Calculations on gaseous ZnMe(dmp) (name: (3-dimethylaminopropyl)(methyl)zinc) with G0W0@ωB97X-D3(BJ)//ωB97X-D3(BJ) (remark: not checked against measurements) yield a binding energy of occupied level 14, counted from the highest, with levels of like energy grouped of 16.0 eV, a binding energy of occupied level 15, counted from the highest, with levels of like energy grouped of 16.7 eV, a binding energy of occupied level 16, counted from the highest, with levels of like energy grouped of 16.8 eV, a binding energy of occupied level 17, counted from the highest, with levels of like energy grouped of 18.8 eV, a binding energy of occupied level 18, counted from the highest, with levels of like energy grouped of 20.3 eV and a binding energy of occupied level 19, counted from the highest, with levels of like energy grouped of 21.0 eV.
With r2SCAN on HSE06 geometries, we obtain for the Ge–Mg complex (Ge(Al)–Mg(Al)) in alpha-alumina (charge -1, spin 1/2, about C3 symmetry, nucleus: O with 3 Al at 1.82 to 1.94 Å and 1 Ge at 2.04 Å, 2.04 Å from the atom with the most spin, mean of 3 alike) (remark: this charge is never the stable one) a ¹⁷O NQCC of 2.36 MHz and an atomic spin population (Voronoi partitioning) of 0.121 electrons.
With PBEsol on HSE06 geometries, we obtain for the Pt–Na complex (Pt(Si)–Na(i)) in silicon-I (charge 0, spin 1/2, about C1 symmetry, nucleus: Si with 1 Pt at 2.32 Å and 3 Si at 2.33 to 2.38 Å, 2.32 Å from the atom with the most spin) (remark: the ground state is unsure) an atomic spin population (Voronoi partitioning) of 0.084 electrons.
Calculations on Ca in solid solution in purple plague in Fm-3m, no. 225 (element-rich limits at μ_i = μ_i(pure element) or where a vacancy formation energy reaches zero, other compounds neglected) with r2SCAN (remark: this method missed its lab check; may not be converged with the cell's size; this route is in doubt) yield an equilibrium activation energy Q for diffusion via Al vacancies in the Au-rich limit, measured from its lowest-energy site of 1.66 eV and an equilibrium activation energy Q for diffusion via Al vacancies in the Al-rich limit, measured from its lowest-energy site of 2.38 eV.
With r2SCAN, we obtain for H at an interstitial site in amorphous Sn-Zn oxide (Sn:Zn = 1:1 at. ratio) (sample-averaged) (remark: a learned potential made the glass; not checked against measurements; the RPA puts such levels lower in energy) a +1/-1 charge-state transition level measured downward from the CBM (each charge at its preferred site, non-hydride configurations excluded at -1) of -1.18 eV.
Calculations on the Hf–Si complex (Hf(Si)–Si(N)) in beta-silicon nitride (most stable configuration of each charge state) with HSE06 (remark: the supercell may bias an open shell's anisotropy; not checked against measurements) yield a slope of the defect formation energy versus biaxial strain in the (001) plane (tensile positive) for charge state 0 of -371 meV/%, a minimum ∂E_form/∂ε over orientations, uniaxial tension along [100] with lateral relaxation, charge state 0 of -175 meV/% and a rate of change of the formation energy with uniaxial-stress tensile strain along [100], q = 0, highest value over orientations of 7 meV/%.
Calculations on a Cl atom (in Cl5Si2; bonded to Si; Cl-Si 2.09 Å; one of 2 alike) of reacted Si2Cl6 (split into Cl5Si2 (on Cu) and Cl (on Cu)) on bare Cu(100) (coverage 0.99 per nm²) with PBEsol ΔSCF on r2SCAN+rVV10 geometries (remark: its lab check passed, but had no case like this; other products may be lower) yield a BE(Cl 2p3/2) relative to the Fermi edge with single-line experimental calibration of 199.00 eV.
Calculations on a Ga atom (bonded to 4 O; to 5 O without the defect; 2.13 Å from the defect) at an O vacancy holding one H (charge +1; as H on metal; the missing O was bonded to 3 Ga; nearest metals Ga at 1.8 Å, Ga at 2.1 Å, Ga at 2.4 Å, Ga at 3.2 Å and Ga at 3.5 Å) in amorphous Ga2O3 (a-Ga2O3) with r2SCAN (remark: not checked against measurements; a learned potential made the glass; without the cell's charged background, about 0.2 eV higher per unit of positive charge; with the core hole its sign may differ) yield an initial-state Ga 1s core-level binding energy shift relative to the Ga average in the defect-free film of 0.54 eV and an initial-state Ga 1s core-level binding energy shift relative to the same atom in the defect-free structure of 0.30 eV.
With RPBE//r2SCAN+rVV10, we obtain for the reaction HfH3* + F* → HfH3F(g) at the added Hf atom (originally bonded to 6 F) on HfF4(100) with one added HfF4 unit (1.52 nm² cell) (remark: not checked against measurements) an etch product desorption energy of 0.47 eV.
With r2SCAN+rVV10//rev-vdW-DF2, we obtain for Al(CH3)2Cl2* on Al/Cu-terminated θ-CuAl2(101) (remark: the same calculation in rev-vdW-DF2 missed its lab check) an E_form using solid Al and CH4, HCl and H2 gases as references of -2.45 eV.
Calculations on the fragmentation of gas-phase Fe(CO)4(N2)⁺ to N2⁺ and neutral Fe(CO)4 with ωB97M-V//ωB97X-D3(BJ) (remark: not checked against measurements; the double hybrid and the other functionals disagree; far from the other functionals; a ground state's spin is unsure) yield a 0 K dissociation energy of 9.42 eV.
With DD-PBE0 on r2SCAN geometries, we obtain for Au interstitial in a-La2O3 (in the 0 charge state, mean over the most stable site of each cell) (remark: not checked against measurements; a learned potential made the glass; charge or spin leaves the guest in some cells; the glass settled further in some cells) an E_sol (ref. free Au atom) of -0.63 eV.
Calculations on an intermediate in the gas-phase formation of W(C2H5)(CH3)5 and Zn(C2H5)(CH3) from W(CH3)6 and Zn(C2H5)2 via ligand exchange (2S+1 = 1, both reactant-side and product-side bonds present) with r2SCAN-D4//ωB97X-D3(BJ) (remark: not checked against measurements) yield an enthalpy relative to the separated reactants at 298 K of -4.0 kJ/mol.
With r2SCAN+rVV10, we obtain for the added Co atom (originally bonded to 4 Cl) carrying 1 Br (the surface has 1 Cl fewer) on CoCl2(10-14) with an extra CoCl2 formula unit (surface unit cell of 1.49 nm²) a Bader atomic charge of Co of 1.10 e, a displacement of the Co atom toward the vacuum of 0.02 Å, a shortest cobalt–surface bond length of 2.26 Å and a number of remaining Co–surface bonds of 3.
With HSE06 at r2SCAN's lattice, we obtain for the B–Sn complex (B(Ga)–Sn(Ga)) in zinc-blende gallium arsenide in F-43m, no. 216 (charge +1, Cs symmetry, local vibrational mode: the 3rd highest of 3) a harmonic mode frequency ω (64-site supercell, Brillouin zone sampled at one point) of 499 cm⁻¹.
Calculations on an ordered alloy formed by replacing 1 out of every 16 Ge atoms with Pb in germanium in Fd-3m, no. 227 (electrically neutral F-43m cell of Ge15Pb, shear loading along [11-2] on (111), fully relaxed apart from the imposed shear) with r2SCAN yield a length of the most stretched Ge–Pb bond at 0% shear strain of 2.617 Å, a length of the most stretched Ge–Pb bond at 1.4% shear strain of 2.618 Å, a length of the most stretched Ge–Pb bond at 3.5% shear strain of 2.619 Å, a length of the most stretched Ge–Pb bond at 7% shear strain of 2.625 Å, a length of the most stretched Ge–Pb bond at 10.5% shear strain of 2.634 Å and a length of the most stretched Ge–Pb bond at 14% shear strain of 2.646 Å.
Calculations on a S substitutional on O (S(O)) in ordered Hf0.5Zr0.5O2 in Pc, no. 7 (O position, neighbour shell 2 Hf + 1 Zr averaging 2.11 Å, spin moment 0 μB at q = +4, 1 μB at q = +3, metastable at q = +4) with DD-r2SCAN + one-dimensional multiphonon theory with HSE06 coupling (remark: it has rearranged away from the named sites; one charge is never the lowest (negative U); the host also self-traps holes; the repulsion is overstated; such values missed their lab check badly, and real capture can be far faster) yield a direct multiphonon hole capture cross-section at 300 K, charge state +3 of 1.9e-19 cm².
Calculations on an O atom (neighbours Ga at 1.82 Å (which has 4 O), Ga at 1.86 Å (4 O), Zn at 1.93 Å (3 O); 2.8 Å from the defect) at an O vacancy holding one H (charge +1; as H on metal; the missing O was bonded to 2 Ga and 1 Zn; nearest metals Ga at 1.8 Å, Zn at 2.0 Å, Ga at 3.1 Å, Ga at 3.5 Å and Zn at 3.6 Å) in amorphous GaZnO_x (Ga/Zn = 1/1) with LAK on r2SCAN geometries (remark: such values missed their lab check; a learned potential made the glass) yield a NQCC C_Q for ¹⁷O of 4.98 MHz and an electric-field-gradient (EFG) asymmetry η of 0.26.
With LDA, we obtain for monoclinic (P21/c) ZrO2 with Sc on 12.5% of the cation sites and compensating vacancies on 3.12% of the O sites (clamped to the polar phase's (111) plane at +2% biaxial strain, in its own lowest orientation, one quasi-random Zr28Sc4O62 cell) (remark: not checked against measurements) a mean static dielectric constant at fixed strain of 20.3, a static relative permittivity perpendicular to the film plane, strain held fixed, long axis inclined about 55° and twofold axis about 55° to the normal, the normal within the obtuse monoclinic angle of 21.2, a direction-averaged optical permittivity of 5.35, a smallest principal static relative permittivity, strain-clamped of 18.1, an intermediate principal component of the static permittivity tensor (clamped) of 21.3 and a largest principal static dielectric constant at fixed strain of 21.6.
With detailed balance with unit sticking on rev-vdW-DF2, we obtain for Al(N(CH3)2)2Cl adsorbed on Al/Ru-terminated RuAl(110) (remark: this method missed its lab check on binding energies) a log10 of the desorption rate constant in s⁻¹ at 200 °C of -11.2, a log10 of the desorption rate constant in s⁻¹ at 300 °C of -5.8 and a log10 of the desorption rate constant in s⁻¹ at 400 °C of -2.1.
Calculations on 4H-SiC(000-1), with one H on each top C atom, after adsorbing 1.0 O per nm² (0.98 nm² cell) with r2SCAN+rVV10 (remark: a rebuilt layer, which a real surface needn't reach; on the hexagonally stacked one of this polytype's two terraces; this method missed its lab check on level shifts) yield a vacuum level offset between the modified and unmodified surfaces (modified minus unmodified), referenced to the bulk-like region of the slab of 0.40 eV.
With rev-vdW-DF2, we obtain for the reaction 3 NiSi(s) + Ni(PF3)4(g) → 2/3 Ni5P4(s) + 2/3 NiP2(s) + 3 SiF4(g) (remark: this method missed its lab check, putting depositions too far uphill) a reaction free energy at 200 °C with each gas at 1 bar of -10.24 eV, a reaction free energy at 300 °C with each gas at 1 bar of -10.48 eV and a reaction free energy at 400 °C with each gas at 1 bar of -10.72 eV.
Calculations on the Ta impurity in a Σ7 [-111](321) symmetric tilt boundary of FCC Rh (on Rh sites, solute coverage 3.7 atoms/nm²) with PBEsol + Landauer transport (remark: the same calculation in r2SCAN missed its lab check on pure metals' clean boundaries; may not be converged) yield a ΔRA relative to the clean boundary of 0.121 fΩ m², a resistance–area product (RA) of 0.628 fΩ m², a ⟨R⟩, average electron reflection probability of 59.0 % and a Landauer conductance per unit area of 0.9399 ×10¹⁵ S/m².
Calculations on a Sn monovacancy (V(Sn)) in rutile tin dioxide (spin magnetic moments of 1 and 2 μB in charge states -1 and -2, respectively, metastable in charge state -1) with HISS (remark: may be a broken-symmetry spin state; one charge is never the lowest (negative U); from an extrapolated curve; such barriers missed their lab check, and real ones can be far lower) yield a classical activation energy for hole capture at charge -2, from the CC diagram of 0.22 eV.
Calculations on an O atom (bonded to 1 In and 3 Zn; to 1 In and 4 Zn without the defect; 3.40 Å from the defect) at an O vacancy with one H 3.7 Å away (charge -1; as H on metal; the missing O was bonded to 4 Zn; the metals nearest to the vacant site are Zn at 1.3 Å, Zn at 1.7 Å, Zn at 1.7 Å, Zn at 2.8 Å and In at 3.3 Å) in amorphous InZnO_x (In/Zn = 1/3) with r2SCAN (remark: not checked against measurements; a learned potential made the glass; it may ionize in a larger cell; metals trap two of the electrons, and in HSE06 such forms are almost never as stable as charge +1; includes a lasting rearrangement of the glass; without the cell's charged background, about 0.2 eV higher per unit of positive charge; with the core hole its sign may differ) yield an initial-state O 1s core-level binding energy shift relative to the O average in the defect-free film of -0.10 eV and an initial-state O 1s core-level binding energy shift relative to the same atom in the defect-free structure of -0.45 eV.
Calculations on interstitial Ag (Ag(i)) in monoclinic hafnium oxide in P21/c, no. 14 (charge +2, spin 1/2, about Ci symmetry, nucleus: Hf with 7 O at 2.02 to 2.31 Å, 3.31 Å from the atom with the most spin, mean of 2 alike) with PBEsol on HSE06 geometries (remark: hardly checked against measurements for such a metal; the isotropic part lacks core polarization) yield an isotropic component of the ¹⁷⁷Hf hyperfine tensor of -3.63 MHz and an axial part (A∥ − A_iso)/2 of the ¹⁷⁷Hf hyperfine tensor of -0.12 MHz.
Calculations on a wurtzite-phase Al0.67Sc0.33N (0001) layer between two grounded Ti-terminated TiN (111) contacts (8 cation planes thick, ordered alloy with zigzag chains of the rarer cation, rock-salt TiN strained to fit the film, single domain, with Y in place of all the outermost cations at its top interface, polarized away from the top interface) with r2SCAN+rVV10 (remark: the same calculation in HSE06 missed its lab check; the electrode is strained by up to 5.6%; carriers spilled into the film in r2SCAN+rVV10, so barriers and fields reflect a pinned band edge, not the interface) yield a Φ_n (P pointing away from the interface) of -0.75 eV, an n-type Schottky barrier with polarisation pointing towards the interface of 1.91 eV, an E_F − E_V at the interface that the polarisation points away from of 4.27 eV and a hole injection barrier at the electrode to which the polarization points of 1.62 eV.
Calculations on Si on the Ru site at the coincidence interface between RuAl(110) and N-terminated TiN(111) (solute occupying an Ru site 0.7 Å from the interface plane, one per 1.64 nm², surface cells matched 13:21, rotated by 11.3°, TiN strained 1.7% and -1.2%) with r2SCAN (remark: not checked against measurements; an idealized interface, with no sites tried inside the TiN) yield a solute segregation energy, referenced to a substitutional site in bulk RuAl (negative values favour segregation) of -1.09 eV.
With rev-vdW-DF2, we obtain for an AbA–CaC–BcB–CaC–AcA-stacked 5-layer MoS2 (site order: bottom to top, uppercase = anion) (remark: not checked against measurements; this method probably binds layers somewhat too strongly) an interlayer binding energy per interface of 22.69 meV/Å^2.
Calculations on the N–O complex (N(O)–O(N)) in sinoite (disilicon dinitride oxide) (charge -1, spin 1/2, about C1 symmetry, nucleus: N with 3 Si at 1.73 to 1.74 Å, 2.69 Å from the atom with the most spin) with r2SCAN on HSE06 geometries (remark: this charge is never the stable one) yield a ¹⁴N NQCC of -1.94 MHz and an atomic spin population (Voronoi partitioning) of 0.057 electrons.
Calculations on a Ga atom (bonded to 4 O at 1.82 to 1.94 Å) in amorphous InGaO_x (In/Ga = 3/1) (defect-free quenched configuration #8) with r2SCAN with semicore states (remark: such values missed their lab check; a learned potential made the glass) yield a NQCC C_Q for Ga-71 of 18.9 MHz.
With TASK on r2SCAN+rVV10 geometries, we obtain for 2H-MoTe2 (P63/mmc) with 6.25% of the Te atoms replaced by S (1.6×10²¹ cm⁻³) (layered crystal in bulk form, neutral dopant superlattice, r2SCAN+rVV10 cell parameters of the undoped host, SOC excluded) (remark: not checked against measurements) a K conduction valley energy referenced to the CBM in the undoped host of 0.027 eV, a doping-induced change in the energy of the K electron valley above the conduction band edge of -0.144 eV, an E_VBM − E_v(K) in the undoped host of 0.038 eV and a doping-induced change in the depth of the K valence valley below the VBM of 0.104 eV.